Computed values

Formula & Space group & Case & Functional & Remark & Result \\
\hline
clean amorphous InGaZnO$_4$ surface & - & C atom (bonded to O and W; one of 5 alike) of intact adsorbed W(CO)6, surface coverage 0.86 nm⁻² & r²SCAN ΔSCF on r²SCAN+rVV10 geometries & its lab check passed, but had no case like this; one small patch, and a learned potential made the glass; a bond of the surface opens; less sure, as electrons probably drifted into a level that the hole pulls down & C 1s XPS binding energy referred to the vacuum level of the surface before adsorption and calibrated to a single measured peak 293.16 eV \\
monoclinic hafnium oxide & P2$_1$/c & P atom occupying an O lattice site, net charge +1, oxygen site of coordination number 3, defect symmetry C1 & r2SCAN meta-GGA & - & length of the defect's P-O bond 1.775 Å; net μ$_{spin}$ 0 μB \\